1. Ag4CoS3 (Pc): r²SCAN+rVV10 energy relative to competing phases 40 meV/atom, E_coh per atom 3.57 eV per atom, DOS(E_F) 0.10 per eV per atom
2. triclinic copper oxide Cu5O4 (P-1): r²SCAN+U energy relative to competing phases 43 meV/atom